Relaxed structures from a DFT study of the ligand transfer F* + SiBr4 → Br* + SiFBr3, which hands Br to a top Al atom (originally bonded to 5 F) on α-AlF3(01-12) at its fivefold site

They can include metastable forms and reference structures, such as a clean host or a free molecule. Learned potentials proposed many of the starting structures, and made any amorphous part.

A slab (Al48Br4F144Si), relaxed in r2SCAN+rVV10 with the first 56 atoms held:
197
Lattice="13.872 0 0 0.5614 13.8607 0 0 0 27.5" pbc="T T F"
F 6.68 0.451 6
F 13.616 0.451 6.001
F 3.353 3.916 6
F 10.285 3.914 6.001
F 6.958 7.379 6.001
F 13.898 7.383 6
F 3.633 10.847 6
F 10.57 10.849 6
F 1.965 0.369 7.363
F 8.901 0.369 7.363
F 3.991 1.794 7.396
F 10.927 1.794 7.397
F 5.574 3.834 7.363
F 12.509 3.834 7.362
F 0.663 5.26 7.395
F 7.6 5.259 7.396
F 2.246 7.3 7.363
F 9.181 7.299 7.362
F 4.272 8.725 7.396
F 11.207 8.725 7.395
F 5.854 10.765 7.363
F 12.791 10.765 7.363
F 0.944 12.19 7.396
F 7.88 12.19 7.396
Al 0.153 0.141 7.579
Al 7.089 0.141 7.579
Al 3.762 3.606 7.579
Al 10.697 3.606 7.58
Al 0.434 7.072 7.579
Al 7.37 7.071 7.579
Al 4.042 10.536 7.579
Al 10.978 10.537 7.579
Al 3.605 0.18 7.966
Al 10.541 0.18 7.967
Al 0.277 3.646 7.966
Al 7.214 3.645 7.967
Al 3.886 7.111 7.966
Al 10.822 7.111 7.965
Al 0.559 10.576 7.966
Al 7.494 10.576 7.966
F 6.93 1.913 8.076
F 13.866 1.913 8.076
F 2.002 3.298 8.083
F 8.938 3.297 8.086
F 3.603 5.378 8.076
F 10.539 5.378 8.075
F 5.611 6.763 8.085
F 12.546 6.763 8.082
F 7.211 8.843 8.075
F 14.147 8.843 8.077
F 2.283 10.227 8.084
F 9.219 10.228 8.083
F 3.883 12.308 8.076
F 10.819 12.308 8.077
F 5.891 13.693 8.084
F 12.827 13.693 8.084
F 4.143 3.337 9.418
F 0.814 6.804 9.421
F 7.748 6.806 9.424
F 4.421 10.27 9.424
F 11.358 10.268 9.419
F 1.093 13.732 9.424
F 8.029 13.733 9.421
F 11.062 3.356 9.454
F 3.292 0.602 9.616
F 10.231 0.6 9.617
F 6.915 4.075 9.616
F 13.834 4.069 9.613
F 3.572 7.537 9.615
F 10.51 7.519 9.617
F 7.179 11 9.614
F 14.119 11.001 9.615
F 5.458 0.597 10.876
F 12.395 0.592 10.884
F 0.675 2.011 10.876
F 7.606 2.016 10.876
F 2.129 4.06 10.862
F 9.074 4.07 10.927
F 4.276 5.483 10.875
F 11.21 5.474 10.938
F 5.736 7.53 10.876
F 12.674 7.524 10.871
F 0.949 8.946 10.879
F 7.883 8.948 10.878
F 2.412 10.993 10.879
F 9.345 10.994 10.873
F 4.558 12.411 10.885
F 11.496 12.408 10.878
Al 0.275 0.275 11.14
Al 7.211 0.277 11.136
Al 3.881 3.742 11.131
Al 0.552 7.205 11.137
Al 7.488 7.208 11.14
Al 4.163 10.672 11.141
Al 11.098 10.671 11.134
Al 10.822 3.734 11.208
Al 0.418 3.741 11.343
Al 7.355 3.747 11.348
Al 7.633 10.676 11.349
Al 3.745 0.28 11.351
Al 10.681 0.274 11.355
Al 4.024 7.21 11.351
Al 10.96 7.209 11.354
Al 0.698 10.674 11.35
F 3.496 2.044 11.612
F 10.427 2.026 11.628
F 5.598 3.421 11.598
F 12.549 3.404 11.617
F 7.097 5.511 11.616
F 14.043 5.505 11.612
F 2.271 6.887 11.611
F 9.202 6.894 11.617
F 3.775 8.974 11.617
F 10.709 8.975 11.602
F 12.816 10.35 11.61
F 5.879 10.351 11.612
F 7.382 12.438 11.612
F 14.322 12.437 11.617
F 2.554 13.815 11.614
F 9.487 13.809 11.611
F 6.901 0.74 12.871
F 13.845 0.741 12.88
F 3.559 4.211 12.859
F 7.172 7.683 12.873
F 14.121 7.676 12.873
F 3.859 11.137 12.879
F 10.789 11.133 12.868
F 10.561 4.134 12.972
F 4.134 0.011 13.072
F 0.816 3.462 13.059
F 7.745 3.465 13.059
F 4.411 6.936 13.071
F 11.362 6.968 13.065
F 1.094 10.402 13.068
F 8.019 10.4 13.068
F 11.629 13.853 13.075
F 5.723 4.119 14.312
F 2.124 0.635 14.432
F 9.05 0.632 14.437
F 4.29 2.144 14.414
F 12.687 4.098 14.449
F 0.944 5.608 14.379
F 7.879 5.623 14.402
F 2.401 7.557 14.436
F 9.331 7.603 14.404
F 4.544 9.073 14.414
F 11.504 9.077 14.399
F 6.009 11.027 14.433
F 12.951 11.032 14.406
F 1.227 12.538 14.415
F 8.156 12.537 14.397
Al 0.379 0.415 14.528
Al 7.31 0.415 14.519
F 11.185 2.11 14.455
Al 3.995 3.882 14.5
Al 0.656 7.342 14.52
Al 7.595 7.356 14.518
Al 4.266 10.811 14.528
Al 11.207 10.804 14.512
Al 10.935 3.858 14.699
Al 3.89 0.4 14.915
Al 10.818 0.378 14.919
Al 0.577 3.863 14.886
Al 7.463 3.871 14.869
Al 4.169 7.323 14.917
Al 11.099 7.341 14.895
Al 0.838 10.791 14.908
Al 7.78 10.795 14.911
F 5.688 0.078 15.1
F 12.627 0.084 15.105
F 0.254 2.062 15.137
F 7.157 2.065 15.107
F 2.373 3.54 15.06
F 9.234 3.566 15.119
F 3.87 5.518 15.134
F 10.75 5.578 15.076
F 5.969 7.026 15.096
F 12.905 7.017 15.101
F 0.531 8.99 15.122
F 7.458 8.998 15.14
F 2.638 10.487 15.1
F 9.578 10.474 15.085
F 11.073 12.438 15.117
F 4.139 12.459 15.134
F 7.058 4.292 16.43
F 10.516 0.697 16.524
F 3.614 0.825 16.498
F 0.388 4.296 16.484
F 3.889 7.744 16.5
F 10.817 7.777 16.478
F 0.542 11.202 16.491
F 7.51 11.229 16.494
Br 11.578 3.583 17.319
Br 8.39 2.229 18.519
Br 9.022 5.82 18.453
Si 9.84 3.827 18.752
Br 10.797 3.691 20.711

A slab (Al48Br4F144Si), relaxed in r2SCAN+rVV10 with the first 56 atoms held:
197
Lattice="13.872 0 0 0.5614 13.8607 0 0 0 27.5" pbc="T T F"
F 6.68 0.451 6
F 13.616 0.451 6.001
F 3.353 3.916 6
F 10.285 3.914 6.001
F 6.958 7.379 6.001
F 13.898 7.383 6
F 3.633 10.847 6
F 10.57 10.849 6
F 1.965 0.369 7.363
F 8.901 0.369 7.363
F 3.991 1.794 7.396
F 10.927 1.794 7.397
F 5.574 3.834 7.363
F 12.509 3.834 7.362
F 0.663 5.26 7.395
F 7.6 5.259 7.396
F 2.246 7.3 7.363
F 9.181 7.299 7.362
F 4.272 8.725 7.396
F 11.207 8.725 7.395
F 5.854 10.765 7.363
F 12.791 10.765 7.363
F 0.944 12.19 7.396
F 7.88 12.19 7.396
Al 0.153 0.141 7.579
Al 7.089 0.141 7.579
Al 3.762 3.606 7.579
Al 10.697 3.606 7.58
Al 0.434 7.072 7.579
Al 7.37 7.071 7.579
Al 4.042 10.536 7.579
Al 10.978 10.537 7.579
Al 3.605 0.18 7.966
Al 10.541 0.18 7.967
Al 0.277 3.646 7.966
Al 7.214 3.645 7.967
Al 3.886 7.111 7.966
Al 10.822 7.111 7.965
Al 0.559 10.576 7.966
Al 7.494 10.576 7.966
F 6.93 1.913 8.076
F 13.866 1.913 8.076
F 2.002 3.298 8.083
F 8.938 3.297 8.086
F 3.603 5.378 8.076
F 10.539 5.378 8.075
F 5.611 6.763 8.085
F 12.546 6.763 8.082
F 7.211 8.843 8.075
F 14.147 8.843 8.077
F 2.283 10.227 8.084
F 9.219 10.228 8.083
F 3.883 12.308 8.076
F 10.819 12.308 8.077
F 5.891 13.693 8.084
F 12.827 13.693 8.084
F 4.15 3.335 9.417
F 7.748 6.806 9.42
F 4.42 10.271 9.424
F 11.356 10.271 9.419
F 1.095 13.722 9.416
F 8.027 13.737 9.424
F 11.062 3.355 9.454
F 0.798 6.818 9.455
F 3.29 0.606 9.615
F 10.226 0.605 9.615
F 6.918 4.069 9.621
F 13.821 4.088 9.598
F 3.572 7.534 9.615
F 10.522 7.528 9.615
F 7.176 11.002 9.613
F 14.119 10.985 9.62
F 0.675 2.005 10.832
F 2.138 4.059 10.841
F 5.454 0.601 10.878
F 12.395 0.594 10.871
F 7.606 2.018 10.888
F 9.076 4.069 10.941
F 4.287 5.478 10.877
F 11.214 5.475 10.924
F 5.735 7.532 10.865
F 12.683 7.526 10.924
F 0.945 8.938 10.937
F 7.878 8.952 10.88
F 2.407 10.991 10.878
F 9.339 11.001 10.871
F 4.552 12.415 10.884
F 11.491 12.413 10.869
Al 0.271 0.272 11.127
Al 7.209 0.279 11.14
Al 3.888 3.744 11.13
Al 7.484 7.21 11.136
Al 4.157 10.672 11.14
Al 11.092 10.676 11.133
Al 10.827 3.737 11.208
Al 0.558 7.198 11.209
Al 3.742 0.283 11.349
Al 10.679 0.276 11.349
Al 0.422 3.734 11.292
Al 4.027 7.21 11.349
Al 10.957 7.213 11.345
Al 7.628 10.679 11.35
Al 7.358 3.749 11.361
Al 0.692 10.672 11.358
F 3.492 2.048 11.612
F 10.432 2.028 11.626
F 5.598 3.421 11.612
F 12.563 3.393 11.606
F 7.093 5.513 11.615
F 14.052 5.477 11.628
F 2.288 6.866 11.615
F 9.198 6.894 11.599
F 3.775 8.973 11.616
F 10.699 8.982 11.597
F 5.874 10.357 11.613
F 12.807 10.361 11.616
F 7.377 12.442 11.613
F 14.318 12.441 11.611
F 2.549 13.822 11.612
F 9.486 13.812 11.613
F 6.892 0.743 12.876
F 13.84 0.756 12.868
F 3.561 4.209 12.873
F 7.159 7.678 12.867
F 3.853 11.146 12.876
F 10.777 11.154 12.864
F 0.872 3.394 12.994
F 10.59 4.139 12.967
F 11.334 6.969 13.047
F 0.307 7.598 12.97
F 4.124 0.02 13.073
F 7.729 3.476 13.079
F 4.427 6.93 13.066
F 1.09 10.427 13.072
F 8.01 10.409 13.072
F 11.644 13.85 13.064
F 9.313 7.62 14.348
F 9.052 0.642 14.392
F 2.11 0.65 14.428
F 11.23 2.118 14.404
F 4.259 2.156 14.419
F 5.733 4.11 14.405
F 12.733 4.123 14.375
F 0.948 5.541 14.362
F 7.884 5.623 14.428
F 2.423 7.557 14.42
F 4.549 9.081 14.391
F 11.493 9.1 14.372
F 6.001 11.04 14.443
F 12.939 11.067 14.411
F 1.226 12.545 14.4
F 8.151 12.545 14.412
Al 0.371 0.407 14.512
Al 7.311 0.421 14.522
Al 4.001 3.893 14.515
Al 7.586 7.358 14.512
Al 4.258 10.815 14.524
Al 11.198 10.826 14.508
Al 0.593 3.824 14.722
Al 10.97 3.863 14.703
Al 0.682 7.306 14.705
Al 11.068 7.36 14.85
Al 3.883 0.4 14.914
Al 10.814 0.403 14.897
Al 7.503 3.868 14.914
Al 4.168 7.338 14.903
Al 0.827 10.795 14.904
Al 7.773 10.797 14.917
F 10.74 5.585 15.046
F 12.841 6.986 15.046
F 5.678 0.095 15.096
F 12.63 0.103 15.116
F 0.256 2.086 15.11
F 7.174 2.061 15.135
F 9.272 3.537 15.096
F 2.349 3.559 15.093
F 3.858 5.525 15.142
F 5.963 7.021 15.089
F 0.496 9.024 15.099
F 7.451 8.999 15.14
F 2.635 10.488 15.101
F 9.573 10.491 15.085
F 4.125 12.466 15.128
F 11.063 12.467 15.119
F 10.759 7.801 16.428
F 3.581 0.828 16.493
F 10.496 0.792 16.485
F 0.323 4.23 16.456
F 7.181 4.276 16.495
F 3.929 7.782 16.491
F 0.552 11.239 16.484
F 7.493 11.215 16.502
Br 11.593 3.594 17.233
Br 1.085 6.788 17.232
Si 13.44 5.019 17.874
Br 12.115 6.409 18.979
Br 0.682 3.841 19.342

A slab (Al48Br4F144Si), relaxed in r2SCAN+rVV10 with the first 56 atoms held:
197
Lattice="13.872 0 0 0.5614 13.8607 0 0 0 27.5" pbc="T T F"
F 6.68 0.451 6
F 13.616 0.451 6.001
F 3.353 3.916 6
F 10.285 3.914 6.001
F 6.958 7.379 6.001
F 13.898 7.383 6
F 3.633 10.847 6
F 10.57 10.849 6
F 1.965 0.369 7.363
F 8.901 0.369 7.363
F 3.991 1.794 7.396
F 10.927 1.794 7.397
F 5.574 3.834 7.363
F 12.509 3.834 7.362
F 0.663 5.26 7.395
F 7.6 5.259 7.396
F 2.246 7.3 7.363
F 9.181 7.299 7.362
F 4.272 8.725 7.396
F 11.207 8.725 7.395
F 5.854 10.765 7.363
F 12.791 10.765 7.363
F 0.944 12.19 7.396
F 7.88 12.19 7.396
Al 0.153 0.141 7.579
Al 7.089 0.141 7.579
Al 3.762 3.606 7.579
Al 10.697 3.606 7.58
Al 0.434 7.072 7.579
Al 7.37 7.071 7.579
Al 4.042 10.536 7.579
Al 10.978 10.537 7.579
Al 3.605 0.18 7.966
Al 10.541 0.18 7.967
Al 0.277 3.646 7.966
Al 7.214 3.645 7.967
Al 3.886 7.111 7.966
Al 10.822 7.111 7.965
Al 0.559 10.576 7.966
Al 7.494 10.576 7.966
F 6.93 1.913 8.076
F 13.866 1.913 8.076
F 2.002 3.298 8.083
F 8.938 3.297 8.086
F 3.603 5.378 8.076
F 10.539 5.378 8.075
F 5.611 6.763 8.085
F 12.546 6.763 8.082
F 7.211 8.843 8.075
F 14.147 8.843 8.077
F 2.283 10.227 8.084
F 9.219 10.228 8.083
F 3.883 12.308 8.076
F 10.819 12.308 8.077
F 5.891 13.693 8.084
F 12.827 13.693 8.084
F 4.141 3.339 9.421
F 11.064 3.352 9.447
F 0.813 6.805 9.422
F 7.747 6.807 9.425
F 4.42 10.27 9.424
F 11.357 10.266 9.419
F 1.095 13.733 9.423
F 8.029 13.733 9.421
F 3.29 0.603 9.615
F 10.226 0.605 9.612
F 6.917 4.071 9.618
F 13.844 4.068 9.616
F 3.573 7.536 9.615
F 10.509 7.524 9.616
F 7.181 10.997 9.615
F 14.119 10.999 9.616
F 5.456 0.596 10.871
F 12.396 0.593 10.872
F 0.679 2.012 10.881
F 7.607 2.015 10.882
F 2.134 4.064 10.88
F 9.074 4.064 10.931
F 4.277 5.483 10.878
F 11.212 5.476 10.92
F 5.736 7.53 10.879
F 12.674 7.527 10.871
F 0.948 8.947 10.884
F 7.882 8.947 10.885
F 2.41 10.993 10.882
F 9.345 10.993 10.878
F 4.556 12.41 10.881
F 11.492 12.406 10.868
Al 0.275 0.277 11.14
Al 7.209 0.277 11.136
Al 3.884 3.742 11.137
Al 0.552 7.205 11.14
Al 7.488 7.207 11.143
Al 4.162 10.672 11.141
Al 11.097 10.67 11.134
Al 10.826 3.735 11.193
Al 3.743 0.28 11.349
Al 10.68 0.274 11.339
Al 0.422 3.741 11.352
Al 7.355 3.745 11.358
Al 4.024 7.21 11.351
Al 10.96 7.209 11.351
Al 0.697 10.675 11.353
Al 7.632 10.675 11.352
F 3.495 2.042 11.613
F 10.433 2.025 11.623
F 5.599 3.418 11.602
F 12.552 3.403 11.611
F 7.097 5.51 11.616
F 14.041 5.506 11.614
F 2.27 6.887 11.611
F 9.204 6.89 11.615
F 3.774 8.974 11.616
F 10.708 8.975 11.604
F 5.878 10.352 11.614
F 12.815 10.351 11.611
F 7.381 12.438 11.613
F 14.32 12.439 11.616
F 2.552 13.814 11.613
F 9.487 13.808 11.606
F 6.889 0.74 12.869
F 13.837 0.742 12.88
F 3.591 4.208 12.873
F 10.576 4.151 12.944
F 7.175 7.672 12.88
F 14.118 7.675 12.875
F 3.857 11.137 12.88
F 10.793 11.134 12.872
F 4.132 0.003 13.067
F 0.814 3.465 13.07
F 7.71 3.47 13.077
F 4.411 6.939 13.071
F 11.363 6.969 13.064
F 1.085 10.408 13.074
F 8.018 10.403 13.073
F 11.646 13.834 13.05
F 2.119 0.635 14.42
F 9.053 0.63 14.359
F 4.286 2.137 14.4
F 11.23 2.107 14.389
F 5.732 4.102 14.447
F 0.95 5.609 14.39
F 7.874 5.613 14.435
F 2.398 7.568 14.426
F 9.33 7.592 14.402
F 4.543 9.074 14.414
F 11.494 9.078 14.419
F 6.008 11.027 14.438
F 12.946 11.036 14.425
F 1.219 12.541 14.424
F 8.16 12.536 14.408
Al 0.374 0.419 14.53
Al 7.312 0.412 14.513
Al 3.995 3.876 14.521
F 12.695 4.104 14.461
Al 0.655 7.342 14.523
Al 7.592 7.349 14.528
Al 4.264 10.81 14.529
Al 11.202 10.81 14.52
Al 10.95 3.841 14.656
Al 3.887 0.398 14.907
Al 10.816 0.389 14.86
Al 0.579 3.864 14.911
Al 7.496 3.855 14.921
Al 4.161 7.325 14.914
Al 11.095 7.332 14.896
Al 0.836 10.793 14.917
Al 7.776 10.793 14.917
F 5.685 0.077 15.089
F 12.615 0.085 15.102
F 7.181 2.044 15.14
F 0.253 2.061 15.148
F 2.374 3.531 15.073
F 9.264 3.517 15.052
F 3.852 5.524 15.127
F 10.757 5.557 15.06
F 5.961 7.025 15.098
F 12.902 7.016 15.1
F 0.526 8.992 15.129
F 7.46 8.995 15.141
F 2.635 10.487 15.102
F 9.577 10.482 15.093
F 4.134 12.458 15.131
F 11.068 12.456 15.118
F 10.464 0.803 16.438
F 3.601 0.823 16.489
F 0.399 4.307 16.504
F 7.228 4.257 16.513
F 3.875 7.745 16.497
F 10.804 7.731 16.485
F 0.55 11.21 16.502
F 7.511 11.228 16.5
Br 11.348 3.856 17.393
Br 12.568 0.66 18.706
Br 9.02 1.572 19.05
Si 11.088 2.244 18.962
Br 11.552 3.34 20.801

A slab (Al48Br4F144Si), relaxed in r2SCAN+rVV10 with the first 56 atoms held:
197
Lattice="13.872 0 0 0.5614 13.8607 0 0 0 27.5" pbc="T T F"
F 6.68 0.451 6
F 13.616 0.451 6.001
F 3.353 3.916 6
F 10.285 3.914 6.001
F 6.958 7.379 6.001
F 13.898 7.383 6
F 3.633 10.847 6
F 10.57 10.849 6
F 1.965 0.369 7.363
F 8.901 0.369 7.363
F 3.991 1.794 7.396
F 10.927 1.794 7.397
F 5.574 3.834 7.363
F 12.509 3.834 7.362
F 0.663 5.26 7.395
F 7.6 5.259 7.396
F 2.246 7.3 7.363
F 9.181 7.299 7.362
F 4.272 8.725 7.396
F 11.207 8.725 7.395
F 5.854 10.765 7.363
F 12.791 10.765 7.363
F 0.944 12.19 7.396
F 7.88 12.19 7.396
Al 0.153 0.141 7.579
Al 7.089 0.141 7.579
Al 3.762 3.606 7.579
Al 10.697 3.606 7.58
Al 0.434 7.072 7.579
Al 7.37 7.071 7.579
Al 4.042 10.536 7.579
Al 10.978 10.537 7.579
Al 3.605 0.18 7.966
Al 10.541 0.18 7.967
Al 0.277 3.646 7.966
Al 7.214 3.645 7.967
Al 3.886 7.111 7.966
Al 10.822 7.111 7.965
Al 0.559 10.576 7.966
Al 7.494 10.576 7.966
F 6.93 1.913 8.076
F 13.866 1.913 8.076
F 2.002 3.298 8.083
F 8.938 3.297 8.086
F 3.603 5.378 8.076
F 10.539 5.378 8.075
F 5.611 6.763 8.085
F 12.546 6.763 8.082
F 7.211 8.843 8.075
F 14.147 8.843 8.077
F 2.283 10.227 8.084
F 9.219 10.228 8.083
F 3.883 12.308 8.076
F 10.819 12.308 8.077
F 5.891 13.693 8.084
F 12.827 13.693 8.084
F 4.143 3.336 9.416
F 0.811 6.807 9.424
F 7.746 6.806 9.424
F 4.421 10.27 9.424
F 11.357 10.266 9.42
F 1.093 13.73 9.423
F 8.029 13.732 9.422
F 11.06 3.354 9.454
F 3.294 0.602 9.616
F 10.23 0.602 9.616
F 6.917 4.076 9.615
F 13.835 4.07 9.611
F 3.574 7.536 9.616
F 10.512 7.52 9.618
F 7.18 11 9.614
F 14.12 11.002 9.616
F 5.459 0.597 10.879
F 12.396 0.592 10.885
F 0.677 2.009 10.864
F 7.607 2.014 10.872
F 2.131 4.06 10.866
F 9.076 4.068 10.934
F 4.278 5.482 10.874
F 11.212 5.474 10.931
F 5.735 7.529 10.881
F 12.674 7.526 10.883
F 0.951 8.948 10.88
F 7.882 8.948 10.877
F 2.413 10.994 10.88
F 9.346 10.994 10.877
F 4.558 12.41 10.888
F 11.494 12.406 10.872
Al 0.276 0.276 11.14
Al 7.212 0.276 11.137
Al 3.882 3.741 11.128
Al 0.553 7.206 11.144
Al 7.488 7.208 11.14
Al 4.163 10.67 11.141
Al 11.099 10.669 11.136
Al 10.825 3.735 11.207
Al 10.681 0.273 11.349
Al 0.418 3.739 11.339
Al 7.355 3.745 11.347
Al 7.633 10.675 11.349
Al 3.746 0.28 11.352
Al 4.023 7.208 11.354
Al 10.959 7.207 11.357
Al 0.699 10.675 11.351
F 3.496 2.043 11.613
F 10.429 2.025 11.629
F 5.598 3.417 11.593
F 12.551 3.399 11.61
F 7.096 5.51 11.615
F 14.041 5.503 11.606
F 2.272 6.884 11.612
F 9.202 6.892 11.616
F 3.775 8.972 11.618
F 10.709 8.974 11.607
F 5.879 10.351 11.612
F 12.817 10.351 11.611
F 7.382 12.438 11.613
F 14.323 12.44 11.619
F 2.555 13.815 11.616
F 9.487 13.809 11.611
F 6.907 0.742 12.875
F 13.849 0.752 12.882
F 3.576 4.21 12.858
F 7.177 7.685 12.874
F 14.133 7.688 12.877
F 3.858 11.131 12.881
F 10.792 11.133 12.873
F 10.586 4.15 12.968
F 4.138 0.01 13.073
F 0.806 3.43 13.051
F 7.728 3.455 13.056
F 4.405 6.934 13.078
F 11.347 6.96 13.073
F 1.096 10.411 13.071
F 8.02 10.399 13.069
F 11.627 13.826 13.065
F 0.934 5.593 14.246
F 5.732 4.116 14.344
F 2.13 0.651 14.42
F 4.304 2.139 14.424
F 11.196 2.093 14.369
F 7.878 5.618 14.381
F 9.332 7.586 14.427
F 4.537 9.064 14.427
F 11.492 9.075 14.419
F 6.006 11.02 14.432
F 12.951 11.031 14.409
F 1.234 12.549 14.424
F 8.152 12.536 14.395
Al 0.39 0.43 14.53
Al 7.309 0.414 14.524
F 9.053 0.622 14.455
Al 4.004 3.876 14.497
F 12.704 4.083 14.471
Al 0.658 7.326 14.53
Al 7.594 7.351 14.518
F 2.401 7.534 14.467
Al 4.263 10.803 14.53
Al 11.207 10.805 14.519
Al 10.946 3.832 14.695
Al 3.892 0.394 14.914
Al 10.833 0.382 14.891
Al 0.589 3.886 14.873
Al 7.475 3.871 14.872
Al 4.169 7.311 14.931
Al 11.098 7.324 14.907
Al 0.838 10.79 14.911
Al 7.777 10.793 14.91
F 2.371 3.52 15.019
F 5.687 0.075 15.105
F 12.639 0.095 15.096
F 7.159 2.062 15.124
F 9.235 3.543 15.06
F 3.868 5.503 15.14
F 10.771 5.55 15.109
F 5.97 7.016 15.095
F 12.9 7.01 15.079
F 0.533 8.986 15.121
F 7.459 8.996 15.136
F 2.637 10.486 15.107
F 9.577 10.486 15.089
F 11.085 12.446 15.134
F 4.137 12.455 15.128
F 0.267 2.083 15.169
F 7.13 4.314 16.442
F 3.596 0.806 16.498
F 10.579 0.774 16.495
F 3.906 7.723 16.519
F 10.825 7.754 16.495
F 0.543 11.212 16.492
F 7.507 11.23 16.492
F 11.253 3.45 16.562
Br 0.488 4.713 17.049
Si 10.938 3.334 18.198
Br 8.923 2.604 18.463
Br 11.093 5.381 18.884
Br 12.453 2.005 18.982

A slab (Al48BrF143), relaxed in r2SCAN+rVV10 with the first 56 atoms held:
192
Lattice="13.872 0 0 0.5614 13.8607 0 0 0 27.5" pbc="T T F"
F 6.68 0.451 6
F 13.616 0.451 6.001
F 3.353 3.916 6
F 10.285 3.914 6.001
F 6.958 7.379 6.001
F 13.898 7.383 6
F 3.633 10.847 6
F 10.57 10.849 6
F 1.965 0.369 7.363
F 8.901 0.369 7.363
F 3.991 1.794 7.396
F 10.927 1.794 7.397
F 5.574 3.834 7.363
F 12.509 3.834 7.362
F 0.663 5.26 7.395
F 7.6 5.259 7.396
F 2.246 7.3 7.363
F 9.181 7.299 7.362
F 4.272 8.725 7.396
F 11.207 8.725 7.395
F 5.854 10.765 7.363
F 12.791 10.765 7.363
F 0.944 12.19 7.396
F 7.88 12.19 7.396
Al 0.153 0.141 7.579
Al 7.089 0.141 7.579
Al 3.762 3.606 7.579
Al 10.697 3.606 7.58
Al 0.434 7.072 7.579
Al 7.37 7.071 7.579
Al 4.042 10.536 7.579
Al 10.978 10.537 7.579
Al 3.605 0.18 7.966
Al 10.541 0.18 7.967
Al 0.277 3.646 7.966
Al 7.214 3.645 7.967
Al 3.886 7.111 7.966
Al 10.822 7.111 7.965
Al 0.559 10.576 7.966
Al 7.494 10.576 7.966
F 6.93 1.913 8.076
F 13.866 1.913 8.076
F 2.002 3.298 8.083
F 8.938 3.297 8.086
F 3.603 5.378 8.076
F 10.539 5.378 8.075
F 5.611 6.763 8.085
F 12.546 6.763 8.082
F 7.211 8.843 8.075
F 14.147 8.843 8.077
F 2.283 10.227 8.084
F 9.219 10.228 8.083
F 3.883 12.308 8.076
F 10.819 12.308 8.077
F 5.891 13.693 8.084
F 12.827 13.693 8.084
F 4.141 3.339 9.423
F 11.075 3.34 9.424
F 0.811 6.805 9.424
F 7.747 6.805 9.424
F 4.42 10.27 9.425
F 11.356 10.27 9.424
F 1.093 13.734 9.423
F 8.028 13.735 9.425
F 3.295 0.602 9.617
F 10.231 0.602 9.617
F 6.902 4.068 9.617
F 13.838 4.069 9.614
F 3.576 7.533 9.617
F 10.512 7.532 9.615
F 7.183 10.998 9.616
F 14.12 10.999 9.616
F 5.458 0.596 10.883
F 12.395 0.596 10.88
F 0.669 2.013 10.878
F 7.605 2.014 10.883
F 2.132 4.062 10.876
F 9.067 4.061 10.88
F 4.279 5.48 10.884
F 11.212 5.479 10.885
F 5.739 7.527 10.882
F 12.675 7.526 10.882
F 0.95 8.945 10.881
F 7.885 8.945 10.884
F 2.412 10.992 10.881
F 9.347 10.992 10.879
F 4.558 12.411 10.886
F 11.495 12.41 10.885
Al 0.274 0.275 11.14
Al 7.211 0.275 11.143
Al 3.883 3.741 11.141
Al 10.818 3.74 11.143
Al 0.555 7.206 11.143
Al 7.49 7.205 11.142
Al 4.163 10.671 11.143
Al 11.099 10.671 11.142
Al 0.418 3.743 11.349
Al 3.745 0.279 11.354
Al 10.682 0.278 11.355
Al 7.354 3.743 11.353
Al 4.026 7.208 11.354
Al 10.961 7.208 11.352
Al 0.698 10.673 11.352
Al 7.634 10.673 11.353
F 3.495 2.042 11.615
F 10.431 2.041 11.615
F 5.6 3.419 11.611
F 12.536 3.418 11.608
F 7.103 5.507 11.615
F 14.04 5.506 11.613
F 2.273 6.883 11.611
F 9.207 6.885 11.61
F 3.776 8.972 11.616
F 10.711 8.972 11.613
F 5.88 10.35 11.612
F 12.816 10.349 11.611
F 7.385 12.437 11.615
F 14.321 12.437 11.614
F 2.552 13.816 11.612
F 9.49 13.814 11.613
F 6.907 0.739 12.879
F 13.842 0.739 12.878
F 3.577 4.205 12.878
F 10.51 4.198 12.882
F 7.185 7.669 12.88
F 14.129 7.673 12.879
F 3.859 11.134 12.88
F 10.793 11.135 12.877
F 4.129 0.008 13.075
F 11.074 0.012 13.075
F 0.815 3.462 13.062
F 7.744 3.471 13.071
F 4.412 6.934 13.074
F 11.347 6.934 13.068
F 1.088 10.398 13.07
F 8.024 10.4 13.071
F 2.118 0.625 14.44
F 9.059 0.628 14.421
F 4.26 2.141 14.418
F 11.208 2.142 14.433
F 5.729 4.091 14.414
F 12.671 4.096 14.37
F 0.932 5.597 14.37
F 7.873 5.604 14.415
F 2.4 7.546 14.432
F 9.336 7.555 14.417
F 4.543 9.068 14.413
F 11.477 9.07 14.404
F 6.01 11.019 14.421
F 12.945 11.018 14.419
F 1.216 12.533 14.402
F 8.157 12.535 14.408
Al 0.376 0.408 14.527
Al 7.317 0.411 14.528
Al 3.987 3.877 14.527
Al 10.924 3.878 14.534
Al 0.658 7.341 14.533
Al 7.593 7.342 14.53
Al 4.267 10.806 14.53
Al 11.202 10.806 14.527
Al 3.888 0.392 14.923
Al 10.821 0.393 14.923
Al 0.549 3.867 14.904
Al 7.493 3.858 14.916
Al 4.166 7.322 14.921
Al 11.099 7.326 14.913
Al 0.837 10.789 14.914
Al 7.775 10.79 14.916
F 5.688 0.089 15.095
F 12.624 0.092 15.106
F 0.247 2.068 15.114
F 7.19 2.057 15.129
F 2.348 3.557 15.086
F 9.293 3.558 15.101
F 3.862 5.519 15.138
F 10.805 5.523 15.132
F 5.965 7.019 15.098
F 12.897 7.028 15.08
F 0.537 8.988 15.134
F 7.47 8.988 15.133
F 2.638 10.487 15.097
F 9.574 10.486 15.098
F 4.145 12.452 15.135
F 11.08 12.452 15.128
F 3.608 0.815 16.503
F 10.523 0.801 16.504
F 7.193 4.276 16.494
F 3.881 7.746 16.501
F 10.809 7.75 16.491
F 0.547 11.219 16.491
F 7.485 11.216 16.494
Br 13.999 4.469 17.093
